At the LDA level, monoclinic MgSe2O5 in C2/c, monoclinic (under uniaxial strain of +2.4% in the [001] direction) shows a computed band gap of 3.06 eV.